DFT results

1. cerium ultraphosphate (P1): HSE computed minimum direct band gap 4.75 eV
2. SFWO (P-1): HSE computed minimum direct band gap 2.13 eV, computed electronic band gap Eg with SOC included 2.02 eV
3. cadmium(II) sulfide (R3m): HSE computed minimum direct band gap 2.17 eV, computed electronic band gap Eg with SOC included 2.16 eV; vs experiment: CdS (hexagonal, P63mc): band gap = 2.53 eV; CdS (phase not stated): band gap = 2.4 eV (bulk crystal)
4. Li2BeBr4 (I-42m): HSE computed minimum direct band gap 6.43 eV, computed electronic band gap Eg with SOC included 6.32 eV